HSE06 ΔSCF on r2SCAN+rVV10 geometries predicts that a C atom (bonded to H, 2 C and N; one of 2 alike) of intact adsorbed SiH3(NiPr2) on dehydrated amorphous SiO2 with strained, exposed Si sites and 1.4 free OH/nm² (coverage 0.69 per nm²) (remark: its lab check passed, but had no case like this; one small patch, and a learned potential made the glass; the surface is metastable, as it has a lower form; at best metastable, as a reacted form is lower) has a C 1s BE (vs. E_vac of the adsorbate-free surface, one-point calibration to experiment) of 291.97 eV.